Calculated properties

## RuCo4Ni3 [Pmm2]
PBEsol results
remark: without LO-TO splitting
highest zone-center phonon frequency: 281 cm⁻¹

## Rh2CoAl4 [P4/mmm]
PBEsol results
remark: without LO-TO splitting
highest zone-center phonon frequency: 391 cm⁻¹

## C₁₀H₁₀Br₂N₂ [P1̄], under an applied pressure of 4 GPa
r²SCAN+D3(BJ) results
remark: doubtful: the cell isn't fully relaxed; without LO-TO splitting
highest zone-center phonon frequency: 3269 cm⁻¹

## AuGaF5 [P4/n]
rVV10 results
remark: without LO-TO splitting
highest zone-center phonon frequency: 564 cm⁻¹

## HfOs₄Zn₂Ge [P4/mmm]
HSE06 results
remark: without LO-TO splitting
highest zone-center phonon frequency: 261 cm⁻¹

## In₃IrO [R3̄c]
SevenNet-0 (machine-learned potential) results
remark: without LO-TO splitting
highest zone-center phonon frequency: 263 cm⁻¹

## Fe₂BC [P6̄m2]
SevenNet-l3i5 (machine-learned potential) results
remark: without LO-TO splitting
highest zone-center phonon frequency: 732 cm⁻¹

## Sr₂MgO₂I₂ [C2/m]
PBEsol results
remark: without LO-TO splitting
highest zone-center phonon frequency: 639 cm⁻¹

## MgSn₂PbTe₄ [P2/m]
WC results
remark: without LO-TO splitting
highest zone-center phonon frequency: 183 cm⁻¹

## C₆H₁₁F₆N₂P [P2₁/c]
HSE06+D3(BJ) results
remark: without LO-TO splitting
highest zone-center phonon frequency: 3324 cm⁻¹

## SbNiO3 [Pnma]
PET-OMat-S (machine-learned potential) results
remark: not the ground state; without LO-TO splitting
highest zone-center phonon frequency: 551 cm⁻¹

## CuBSSe [Cc]
PBEsol results
remark: without LO-TO splitting
highest zone-center phonon frequency: 639 cm⁻¹